Within HSE06, triclinic NbO₈Sc₂Ta (P1, no. 1) (remark: doubtful: it includes the strain energy of another functional's geometry) is found to have an energy of mixing from ScTaO4 and ScNbO4 in the Pc structure of 0.457 meV/atom.